DFT results

4H-SiC, B_Si-V_C pair, 4H polytype, charge 0, spin 1/2, on the hexagonal site of C and the quasi-cubic site of Si, about Cs symmetry, nucleus: C with 4 Si at 1.88 to 1.89 Å, 4.83 Å from the atom with the most spin, mean of 2 alike by HSE06 -> ¹³C isotropic hyperfine parameter a_iso 26.1 MHz, axial component b of the carbon-13 hyperfine tensor (A∥ = a + 2b) 2.79 MHz, local spin population from Voronoi analysis 0.033 electrons, local s-channel spin population (PAW-sphere projection) 0.004 electrons, Np↑ − Np↓ in the atom's PAW sphere 0.013 electrons
L12 TiIr3 in Pm-3m by r2SCAN + Boltzmann transport (remark: this method missed its lab check) -> phonon-limited electron mean free path at 295 K, calculated as ρλ divided by the phonon-limited resistivity 6.36 nm, current-weighted mean electron scattering length λ_mfp at 295 K 7.73 nm
HfO₂(1̄11) (monoclinic, hydroxylated, 2.3 terminal OH nm⁻² + 2.3 bridging OH nm⁻²), Cl atom (bonded to Si, and to Hf of the surface) of intact adsorbed SiMe3Cl, coverage = 0.76/nm2 by r2SCAN ΔSCF on r2SCAN+rVV10 geometries (remark: its lab check passed, but had no case like this; at best metastable, as a reacted form is lower) -> Cl 2p3/2 core ionization energy (relative to the vacuum level of the surface with no adsorbate, calibrated using one experimental peak) 205.27 eV
Gd-substituted wurtzite GaN (16.7% cation-site substitution), (0001) epitaxial film, biaxial strain of 0%, alloy modelled by one Ga₄₀Gd₈N₄₈ SQS, spatially uniform P reversal passing through hexagonal BN-like layers by LDA (remark: not checked against measurements) -> energy barrier to polarisation reversal, ΔEb 455.4 meV per formula unit, ΔE(reversed − initial), same dopant site occupancy 4.2 meV per formula unit